Simulation summary

crystal; case; theory; remark; O K-edge absorption onset at a cross section of 0.25 Mb [eV]; centre of gravity of the oxygen K-edge X-ray absorption spectrum over 528–548 eV [eV]; photon energy of the 1st of 2 absorption maxima at the oxygen K edge [eV]; O K-edge XAS peak position (peak 2 of 2) [eV]
amorphous form of InGaZnO4; "O atom (neighbours Zn at 1.99 Å (which has 4 O), In at 2.15 Å (4 O), In at 2.18 Å (5 O), In at 2.34 Å (6 O); 1.94 Å from the defect) at an O vacancy (charge +2; the missing O was bonded to 2 In and 2 Zn; nearest metals Zn at 2.0 Å, In at 2.2 Å, In at 2.5 Å, Zn at 2.6 Å and Ga at 3.1 Å), smeared by 1 eV, energy axis anchored to the peak position measured for ZnO"; LAK with a full core hole on r2SCAN geometries; "such values missed their lab check; a learned potential made the glass; includes a lasting rearrangement of the glass"; 531.56; 538.15; 532.8; 538.1